Computed values

RPBE gives Mo diffusion along the coincidence interface of Ru(0001) with β-Si3N4(0001) (coincidence-site match of 25:3 surface cells, θ = 30°, Si3N4 strain 2.6%, 2.6%) (remark: the same calculation in r2SCAN missed its lab check; an idealized interface) an Em of the Mo–vacancy complex on Ru sites, ∥ [2-1-10] of 2.41 eV, an Em of the Mo–vacancy complex on Ru sites, ∥ [01-10] of 2.41 eV, a migration activation energy Em of interstitial(cy) Mo parallel to [2-1-10] of 2.95 eV and a migration activation energy Em of interstitial(cy) Mo parallel to [01-10] of 2.95 eV. PBEsol predicts that Mo diffusion along the coincidence interface of Ru(0001) with O-terminated α-quartz SiO2(0001) (coincidence-site match of 13:4 surface cells, θ = 13.9°, SiO2 strain -0.9%, -0.9%) (remark: the same calculation in r2SCAN missed its lab check; an idealized interface; a lower path may exist) has an Em of the Mo–vacancy complex on Ru sites, ∥ [2-1-10] of 2.96 eV and an Em of the Mo–vacancy complex on Ru sites, ∥ [01-10] of 2.96 eV. RPBE predicts that grain-boundary diffusion of Mo along the (11-23)[1-100] symmetric tilt boundary of hcp Ru (remark: the same calculation in r2SCAN missed its lab check) has an Em of the Mo–vacancy complex on Ru sites, ∥ [1-100] of 1.19 eV, an Em of the Mo–vacancy complex on Ru sites, ∥ [11-2-2] of 1.19 eV and a migration activation energy Em of interstitial(cy) Mo parallel to [1-100] of 0.93 eV.